Be2 Mg1 Te3 in Cc; r2SCAN; r2SCAN phonon thermal conductivity in the a direction at 300 K from Boltzmann transport theory 15.77 W/(m·K); b-axis lattice thermal conductivity at 300 K from the Boltzmann transport equation with r2SCAN 14.66 W/(m·K); κL along c at 300 K (r2SCAN-BTE) 15.45 W/(m·K); phonon mean-free-path at a normalised accumulated thermal conductivity of 0.5 at 300 K (Peierls–Boltzmann equation, r²SCAN) 129.4 nm; Tr(κL)/3 of the isotopically pure material at 300 K (BTE, r2SCAN functional) 17.26 W/(m·K); Γ_4ph/Γ_total of heat-carrying phonons at 300 K (r2SCAN, BTE) 9.6 %
Au1 Se4 Y5 in I4/m; r²SCAN+rVV10 (remark: without scattering by electrons; metallic, and in good metals electrons carry most of the heat; the lattice part leaves out scattering by electrons, so may be too high); r2SCAN phonon thermal conductivity in the a direction at 300 K from Boltzmann transport theory 12.65 W/(m·K); b-axis lattice thermal conductivity at 300 K from the Boltzmann transport equation with r2SCAN 12.65 W/(m·K); κL along c at 300 K (r2SCAN-BTE) 18.71 W/(m·K); Tr(κL)/3 of the isotopically pure material at 300 K (BTE, r2SCAN functional) 15.00 W/(m·K); largest eigenvalue of κ_lat (r2SCAN, phonon BTE, T = 300 K) 18.71 W/(m·K)
Be3 Cd1 S4 in R3m; r2SCAN; r2SCAN phonon thermal conductivity in the a direction at 300 K from Boltzmann transport theory 20.37 W/(m·K); b-axis lattice thermal conductivity at 300 K from the Boltzmann transport equation with r2SCAN 20.37 W/(m·K); κL along c at 300 K (r2SCAN-BTE) 8.56 W/(m·K); phonon mean-free-path at a normalised accumulated thermal conductivity of 0.5 at 300 K (Peierls–Boltzmann equation, r²SCAN) 29.8 nm; Tr(κL)/3 of the isotopically pure material at 300 K (BTE, r2SCAN functional) 17.01 W/(m·K); Γ_4ph/Γ_total of heat-carrying phonons at 300 K (r2SCAN, BTE) 8.0 %
Li3 Mo1 O4 in Pmmn; r2SCAN (remark: without scattering by electrons or spins); r2SCAN phonon thermal conductivity in the a direction at 300 K from Boltzmann transport theory 20.23 W/(m·K); b-axis lattice thermal conductivity at 300 K from the Boltzmann transport equation with r2SCAN 7.33 W/(m·K); κL along c at 300 K (r2SCAN-BTE) 5.69 W/(m·K); Tr(κL)/3 of the isotopically pure material at 300 K (BTE, r2SCAN functional) 11.33 W/(m·K); largest eigenvalue of κ_lat (r2SCAN, phonon BTE, T = 300 K) 20.23 W/(m·K)
Gd2 O2 Te1 in I4/mmm; r2SCAN (remark: without scattering by spins); r2SCAN phonon thermal conductivity in the a direction at 300 K from Boltzmann transport theory 6.63 W/(m·K); b-axis lattice thermal conductivity at 300 K from the Boltzmann transport equation with r2SCAN 6.63 W/(m·K); κL along c at 300 K (r2SCAN-BTE) 1.94 W/(m·K); Tr(κL)/3 of the isotopically pure material at 300 K (BTE, r2SCAN functional) 5.11 W/(m·K); largest eigenvalue of κ_lat (r2SCAN, phonon BTE, T = 300 K) 6.63 W/(m·K)
MgCdO2 in R-3m; r2SCAN; r2SCAN phonon thermal conductivity in the a direction at 300 K from Boltzmann transport theory 9.04 W/(m·K); b-axis lattice thermal conductivity at 300 K from the Boltzmann transport equation with r2SCAN 9.04 W/(m·K); κL along c at 300 K (r2SCAN-BTE) 8.10 W/(m·K); phonon mean-free-path at a normalised accumulated thermal conductivity of 0.5 at 300 K (Peierls–Boltzmann equation, r²SCAN) 19.8 nm; Tr(κL)/3 of the isotopically pure material at 300 K (BTE, r2SCAN functional) 8.97 W/(m·K); Γ_4ph/Γ_total of heat-carrying phonons at 300 K (r2SCAN, BTE) 7.7 %
Ga1 In3 O6 in R3̄; r2SCAN; r2SCAN phonon thermal conductivity in the a direction at 300 K from Boltzmann transport theory 12.45 W/(m·K); b-axis lattice thermal conductivity at 300 K from the Boltzmann transport equation with r2SCAN 12.45 W/(m·K); κL along c at 300 K (r2SCAN-BTE) 10.47 W/(m·K); phonon mean-free-path at a normalised accumulated thermal conductivity of 0.5 at 300 K (Peierls–Boltzmann equation, r²SCAN) 111.3 nm; Tr(κL)/3 of the isotopically pure material at 300 K (BTE, r2SCAN functional) 11.81 W/(m·K); Γ_4ph/Γ_total of heat-carrying phonons at 300 K (r2SCAN, BTE) 3.2 %
C1 Te1 Y2 in P6₃/mmc; r²SCAN+rVV10 (remark: without scattering by electrons; metallic, and in good metals electrons carry most of the heat; the lattice part leaves out scattering by electrons, so may be too high); r2SCAN phonon thermal conductivity in the a direction at 300 K from Boltzmann transport theory 6.00 W/(m·K); b-axis lattice thermal conductivity at 300 K from the Boltzmann transport equation with r2SCAN 6.00 W/(m·K); κL along c at 300 K (r2SCAN-BTE) 6.70 W/(m·K); Tr(κL)/3 of the isotopically pure material at 300 K (BTE, r2SCAN functional) 6.35 W/(m·K); largest eigenvalue of κ_lat (r2SCAN, phonon BTE, T = 300 K) 6.70 W/(m·K)
N2 W1 Y1 in Pnma; r2SCAN (remark: without scattering by electrons; metallic, and in good metals electrons carry most of the heat; the lattice part leaves out scattering by electrons, so may be too high); r2SCAN phonon thermal conductivity in the a direction at 300 K from Boltzmann transport theory 17.82 W/(m·K); b-axis lattice thermal conductivity at 300 K from the Boltzmann transport equation with r2SCAN 34.63 W/(m·K); κL along c at 300 K (r2SCAN-BTE) 16.97 W/(m·K); Tr(κL)/3 of the isotopically pure material at 300 K (BTE, r2SCAN functional) 23.60 W/(m·K); largest eigenvalue of κ_lat (r2SCAN, phonon BTE, T = 300 K) 34.63 W/(m·K)
AgZn2InPo4 in I-42m; r2SCAN (remark: without scattering by electrons); r2SCAN phonon thermal conductivity in the a direction at 300 K from Boltzmann transport theory 2.06 W/(m·K); b-axis lattice thermal conductivity at 300 K from the Boltzmann transport equation with r2SCAN 2.06 W/(m·K); κL along c at 300 K (r2SCAN-BTE) 1.79 W/(m·K); Tr(κL)/3 of the isotopically pure material at 300 K (BTE, r2SCAN functional) 1.98 W/(m·K); largest eigenvalue of κ_lat (r2SCAN, phonon BTE, T = 300 K) 2.06 W/(m·K)
CuAl2AsSe2 in I-4m2; r²SCAN+rVV10; r2SCAN phonon thermal conductivity in the a direction at 300 K from Boltzmann transport theory 10.83 W/(m·K); b-axis lattice thermal conductivity at 300 K from the Boltzmann transport equation with r2SCAN 10.83 W/(m·K); κL along c at 300 K (r2SCAN-BTE) 5.22 W/(m·K); phonon mean-free-path at a normalised accumulated thermal conductivity of 0.5 at 300 K (Peierls–Boltzmann equation, r²SCAN) 90.2 nm; Tr(κL)/3 of the isotopically pure material at 300 K (BTE, r2SCAN functional) 9.10 W/(m·K); Γ_4ph/Γ_total of heat-carrying phonons at 300 K (r2SCAN, BTE) 17.3 %
O7 Sc2 Ti2 in C2/m; r2SCAN; r2SCAN phonon thermal conductivity in the a direction at 300 K from Boltzmann transport theory 7.76 W/(m·K); b-axis lattice thermal conductivity at 300 K from the Boltzmann transport equation with r2SCAN 6.42 W/(m·K); κL along c at 300 K (r2SCAN-BTE) 6.64 W/(m·K); phonon mean-free-path at a normalised accumulated thermal conductivity of 0.5 at 300 K (Peierls–Boltzmann equation, r²SCAN) 42.5 nm; Tr(κL)/3 of the isotopically pure material at 300 K (BTE, r2SCAN functional) 6.94 W/(m·K); Γ_4ph/Γ_total of heat-carrying phonons at 300 K (r2SCAN, BTE) 13.2 %
tetragonal TlInSe₂ in I4/mcm; r²SCAN+rVV10; r2SCAN phonon thermal conductivity in the a direction at 300 K from Boltzmann transport theory 0.40 W/(m·K); b-axis lattice thermal conductivity at 300 K from the Boltzmann transport equation with r2SCAN 0.40 W/(m·K); κL along c at 300 K (r2SCAN-BTE) 1.49 W/(m·K); phonon mean-free-path at a normalised accumulated thermal conductivity of 0.5 at 300 K (Peierls–Boltzmann equation, r²SCAN) 4.1 nm; Tr(κL)/3 of the isotopically pure material at 300 K (BTE, r2SCAN functional) 0.77 W/(m·K); Γ_4ph/Γ_total of heat-carrying phonons at 300 K (r2SCAN, BTE) 32.0 %
Pt1 Se1 Sn1 in P2₁3; r2SCAN; r2SCAN phonon thermal conductivity in the a direction at 300 K from Boltzmann transport theory 10.08 W/(m·K); b-axis lattice thermal conductivity at 300 K from the Boltzmann transport equation with r2SCAN 10.08 W/(m·K); κL along c at 300 K (r2SCAN-BTE) 10.08 W/(m·K); phonon mean-free-path at a normalised accumulated thermal conductivity of 0.5 at 300 K (Peierls–Boltzmann equation, r²SCAN) 129.1 nm; Tr(κL)/3 of the isotopically pure material at 300 K (BTE, r2SCAN functional) 10.27 W/(m·K); Γ_4ph/Γ_total of heat-carrying phonons at 300 K (r2SCAN, BTE) 2.8 %
Os1 Sn1 in P2₁3; r2SCAN; r2SCAN phonon thermal conductivity in the a direction at 300 K from Boltzmann transport theory 3.41 W/(m·K); b-axis lattice thermal conductivity at 300 K from the Boltzmann transport equation with r2SCAN 3.41 W/(m·K); κL along c at 300 K (r2SCAN-BTE) 3.41 W/(m·K); phonon mean-free-path at a normalised accumulated thermal conductivity of 0.5 at 300 K (Peierls–Boltzmann equation, r²SCAN) 22.0 nm; Tr(κL)/3 of the isotopically pure material at 300 K (BTE, r2SCAN functional) 3.44 W/(m·K); Γ_4ph/Γ_total of heat-carrying phonons at 300 K (r2SCAN, BTE) 4.7 %
Cd1 O4 Zn3 in P4̄3m; r²SCAN+rVV10; r2SCAN phonon thermal conductivity in the a direction at 300 K from Boltzmann transport theory 15.84 W/(m·K); b-axis lattice thermal conductivity at 300 K from the Boltzmann transport equation with r2SCAN 15.84 W/(m·K); κL along c at 300 K (r2SCAN-BTE) 15.84 W/(m·K); phonon mean-free-path at a normalised accumulated thermal conductivity of 0.5 at 300 K (Peierls–Boltzmann equation, r²SCAN) 50.3 nm; Tr(κL)/3 of the isotopically pure material at 300 K (BTE, r2SCAN functional) 16.87 W/(m·K); Γ_4ph/Γ_total of heat-carrying phonons at 300 K (r2SCAN, BTE) 14.3 %
Mg1 O2 Zn1 in P3m1; r2SCAN; r2SCAN phonon thermal conductivity in the a direction at 300 K from Boltzmann transport theory 51.36 W/(m·K); b-axis lattice thermal conductivity at 300 K from the Boltzmann transport equation with r2SCAN 51.36 W/(m·K); κL along c at 300 K (r2SCAN-BTE) 36.11 W/(m·K); phonon mean-free-path at a normalised accumulated thermal conductivity of 0.5 at 300 K (Peierls–Boltzmann equation, r²SCAN) 85.4 nm; Tr(κL)/3 of the isotopically pure material at 300 K (BTE, r2SCAN functional) 50.42 W/(m·K); Γ_4ph/Γ_total of heat-carrying phonons at 300 K (r2SCAN, BTE) 7.0 %
calcite-type GaBO₃ in R3̄c; r2SCAN; r2SCAN phonon thermal conductivity in the a direction at 300 K from Boltzmann transport theory 16.93 W/(m·K); b-axis lattice thermal conductivity at 300 K from the Boltzmann transport equation with r2SCAN 16.93 W/(m·K); κL along c at 300 K (r2SCAN-BTE) 17.53 W/(m·K); phonon mean-free-path at a normalised accumulated thermal conductivity of 0.5 at 300 K (Peierls–Boltzmann equation, r²SCAN) 38.9 nm; Tr(κL)/3 of the isotopically pure material at 300 K (BTE, r2SCAN functional) 17.47 W/(m·K); Γ_4ph/Γ_total of heat-carrying phonons at 300 K (r2SCAN, BTE) 3.0 %
Rb2Mg2Te3 in C2/c; r²SCAN+rVV10; r2SCAN phonon thermal conductivity in the a direction at 300 K from Boltzmann transport theory 0.49 W/(m·K); b-axis lattice thermal conductivity at 300 K from the Boltzmann transport equation with r2SCAN 0.64 W/(m·K); κL along c at 300 K (r2SCAN-BTE) 0.53 W/(m·K); phonon mean-free-path at a normalised accumulated thermal conductivity of 0.5 at 300 K (Peierls–Boltzmann equation, r²SCAN) 11.3 nm; Tr(κL)/3 of the isotopically pure material at 300 K (BTE, r2SCAN functional) 0.55 W/(m·K); Γ_4ph/Γ_total of heat-carrying phonons at 300 K (r2SCAN, BTE) 20.8 %
Mg1 P2 Sn1 in I4̄2d; r²SCAN+rVV10; r2SCAN phonon thermal conductivity in the a direction at 300 K from Boltzmann transport theory 17.92 W/(m·K); b-axis lattice thermal conductivity at 300 K from the Boltzmann transport equation with r2SCAN 17.92 W/(m·K); κL along c at 300 K (r2SCAN-BTE) 20.36 W/(m·K); phonon mean-free-path at a normalised accumulated thermal conductivity of 0.5 at 300 K (Peierls–Boltzmann equation, r²SCAN) 240.0 nm; Tr(κL)/3 of the isotopically pure material at 300 K (BTE, r2SCAN functional) 19.77 W/(m·K); Γ_4ph/Γ_total of heat-carrying phonons at 300 K (r2SCAN, BTE) 8.0 %
hexagonal CdSe; r²SCAN+rVV10; r2SCAN phonon thermal conductivity in the a direction at 300 K from Boltzmann transport theory 5.11 W/(m·K); b-axis lattice thermal conductivity at 300 K from the Boltzmann transport equation with r2SCAN 5.11 W/(m·K); κL along c at 300 K (r2SCAN-BTE) 5.73 W/(m·K); phonon mean-free-path at a normalised accumulated thermal conductivity of 0.5 at 300 K (Peierls–Boltzmann equation, r²SCAN) 73.7 nm; Tr(κL)/3 of the isotopically pure material at 300 K (BTE, r2SCAN functional) 5.42 W/(m·K); Γ_4ph/Γ_total of heat-carrying phonons at 300 K (r2SCAN, BTE) 44.6 %; vs lab value: thermal conductivity = 6.2 W/(m K) (hexagonal, point group 6mm, single crystal, in the basal plane, 293 K), thermal conductivity = 6.9 W/(m K) (hexagonal, point group 6mm, single crystal, along c, 293 K)
Li2 Mg3 O16 Ti6 in P2₁; r2SCAN; r2SCAN phonon thermal conductivity in the a direction at 300 K from Boltzmann transport theory 4.74 W/(m·K); b-axis lattice thermal conductivity at 300 K from the Boltzmann transport equation with r2SCAN 4.93 W/(m·K); κL along c at 300 K (r2SCAN-BTE) 4.78 W/(m·K); phonon mean-free-path at a normalised accumulated thermal conductivity of 0.5 at 300 K (Peierls–Boltzmann equation, r²SCAN) 77.3 nm; Tr(κL)/3 of the isotopically pure material at 300 K (BTE, r2SCAN functional) 4.82 W/(m·K); Γ_4ph/Γ_total of heat-carrying phonons at 300 K (r2SCAN, BTE) 4.3 %
Sr3Ga2O6 in I4/mmm; r2SCAN; r2SCAN phonon thermal conductivity in the a direction at 300 K from Boltzmann transport theory 6.21 W/(m·K); b-axis lattice thermal conductivity at 300 K from the Boltzmann transport equation with r2SCAN 6.21 W/(m·K); κL along c at 300 K (r2SCAN-BTE) 4.49 W/(m·K); phonon mean-free-path at a normalised accumulated thermal conductivity of 0.5 at 300 K (Peierls–Boltzmann equation, r²SCAN) 16.9 nm; Tr(κL)/3 of the isotopically pure material at 300 K (BTE, r2SCAN functional) 5.65 W/(m·K); Γ_4ph/Γ_total of heat-carrying phonons at 300 K (r2SCAN, BTE) 7.4 %
sulvanite-type Cu₃NbSe₄; r²SCAN+rVV10; r2SCAN phonon thermal conductivity in the a direction at 300 K from Boltzmann transport theory 6.07 W/(m·K); b-axis lattice thermal conductivity at 300 K from the Boltzmann transport equation with r2SCAN 6.07 W/(m·K); κL along c at 300 K (r2SCAN-BTE) 6.07 W/(m·K); phonon mean-free-path at a normalised accumulated thermal conductivity of 0.5 at 300 K (Peierls–Boltzmann equation, r²SCAN) 136.3 nm; Tr(κL)/3 of the isotopically pure material at 300 K (BTE, r2SCAN functional) 6.16 W/(m·K); Γ_4ph/Γ_total of heat-carrying phonons at 300 K (r2SCAN, BTE) 10.5 %
As2 Cs2 Pd1 in Cmcm; r2SCAN; r2SCAN phonon thermal conductivity in the a direction at 300 K from Boltzmann transport theory 0.54 W/(m·K); b-axis lattice thermal conductivity at 300 K from the Boltzmann transport equation with r2SCAN 0.39 W/(m·K); κL along c at 300 K (r2SCAN-BTE) 0.85 W/(m·K); phonon mean-free-path at a normalised accumulated thermal conductivity of 0.5 at 300 K (Peierls–Boltzmann equation, r²SCAN) 7.2 nm; Tr(κL)/3 of the isotopically pure material at 300 K (BTE, r2SCAN functional) 0.60 W/(m·K); Γ_4ph/Γ_total of heat-carrying phonons at 300 K (r2SCAN, BTE) 18.7 %
SiSe in Pnma; r²SCAN+D4; r2SCAN phonon thermal conductivity in the a direction at 300 K from Boltzmann transport theory 0.98 W/(m·K); b-axis lattice thermal conductivity at 300 K from the Boltzmann transport equation with r2SCAN 7.40 W/(m·K); κL along c at 300 K (r2SCAN-BTE) 2.39 W/(m·K); Γ_4ph/Γ_total of heat-carrying phonons at 300 K (r2SCAN, BTE) 18.0 %; phonon mean-free-path at a normalised accumulated thermal conductivity of 0.5 at 300 K (Peierls–Boltzmann equation, r²SCAN) 10.2 nm; Tr(κL)/3 of the isotopically pure material at 300 K (BTE, r2SCAN functional) 3.67 W/(m·K)
Hg1 Li2 Si1 Te4 in I4̄2m; r2SCAN; r2SCAN phonon thermal conductivity in the a direction at 300 K from Boltzmann transport theory 1.71 W/(m·K); b-axis lattice thermal conductivity at 300 K from the Boltzmann transport equation with r2SCAN 1.71 W/(m·K); κL along c at 300 K (r2SCAN-BTE) 1.20 W/(m·K); phonon mean-free-path at a normalised accumulated thermal conductivity of 0.5 at 300 K (Peierls–Boltzmann equation, r²SCAN) 34.5 nm; Tr(κL)/3 of the isotopically pure material at 300 K (BTE, r2SCAN functional) 1.56 W/(m·K); Γ_4ph/Γ_total of heat-carrying phonons at 300 K (r2SCAN, BTE) 22.2 %
As3 Ge2 Mg2 P1 in C2; r2SCAN; r2SCAN phonon thermal conductivity in the a direction at 300 K from Boltzmann transport theory 15.20 W/(m·K); b-axis lattice thermal conductivity at 300 K from the Boltzmann transport equation with r2SCAN 13.91 W/(m·K); κL along c at 300 K (r2SCAN-BTE) 13.59 W/(m·K); phonon mean-free-path at a normalised accumulated thermal conductivity of 0.5 at 300 K (Peierls–Boltzmann equation, r²SCAN) 175.6 nm; Tr(κL)/3 of the isotopically pure material at 300 K (BTE, r2SCAN functional) 14.59 W/(m·K); four-phonon contribution to the total scattering rate of heat-carrying phonons at 300 K (r2SCAN) 7.5 %
Ge1 O4 Si1 in I4̄; r2SCAN; r2SCAN phonon thermal conductivity in the a direction at 300 K from Boltzmann transport theory 13.17 W/(m·K); b-axis lattice thermal conductivity at 300 K from the Boltzmann transport equation with r2SCAN 13.17 W/(m·K); κL along c at 300 K (r2SCAN-BTE) 8.99 W/(m·K); phonon mean-free-path at a normalised accumulated thermal conductivity of 0.5 at 300 K (Peierls–Boltzmann equation, r²SCAN) 20.0 nm; Tr(κL)/3 of the isotopically pure material at 300 K (BTE, r2SCAN functional) 11.88 W/(m·K); Γ_4ph/Γ_total of heat-carrying phonons at 300 K (r2SCAN, BTE) 40.3 %
Cd4TeSe3 in P-43m; r²SCAN+rVV10; r2SCAN phonon thermal conductivity in the a direction at 300 K from Boltzmann transport theory 3.86 W/(m·K); b-axis lattice thermal conductivity at 300 K from the Boltzmann transport equation with r2SCAN 3.86 W/(m·K); κL along c at 300 K (r2SCAN-BTE) 3.86 W/(m·K); phonon mean-free-path at a normalised accumulated thermal conductivity of 0.5 at 300 K (Peierls–Boltzmann equation, r²SCAN) 80.4 nm; Tr(κL)/3 of the isotopically pure material at 300 K (BTE, r2SCAN functional) 3.90 W/(m·K); Γ_4ph/Γ_total of heat-carrying phonons at 300 K (r2SCAN, BTE) 32.2 %
Ca1 Sc2 Te4 in P2/m; r2SCAN; r2SCAN phonon thermal conductivity in the a direction at 300 K from Boltzmann transport theory 4.15 W/(m·K); b-axis lattice thermal conductivity at 300 K from the Boltzmann transport equation with r2SCAN 4.89 W/(m·K); κL along c at 300 K (r2SCAN-BTE) 2.64 W/(m·K); phonon mean-free-path at a normalised accumulated thermal conductivity of 0.5 at 300 K (Peierls–Boltzmann equation, r²SCAN) 25.4 nm; Tr(κL)/3 of the isotopically pure material at 300 K (BTE, r2SCAN functional) 3.84 W/(m·K); Γ_4ph/Γ_total of heat-carrying phonons at 300 K (r2SCAN, BTE) 6.7 %
Bi4 S1 Te5 in Cm; r²SCAN+rVV10; r2SCAN phonon thermal conductivity in the a direction at 300 K from Boltzmann transport theory 0.48 W/(m·K); b-axis lattice thermal conductivity at 300 K from the Boltzmann transport equation with r2SCAN 1.41 W/(m·K); κL along c at 300 K (r2SCAN-BTE) 1.34 W/(m·K); phonon mean-free-path at a normalised accumulated thermal conductivity of 0.5 at 300 K (Peierls–Boltzmann equation, r²SCAN) 28.5 nm; Tr(κL)/3 of the isotopically pure material at 300 K (BTE, r2SCAN functional) 1.07 W/(m·K); Γ_4ph/Γ_total of heat-carrying phonons at 300 K (r2SCAN, BTE) 9.3 %